Computed values

2H-WSe2, boron interstitial defect (B_i) by r²SCAN+rVV10 => shortest B–W separation, defect charge +1 1.99 Å, shortest B–W separation, defect charge -1 2.12 Å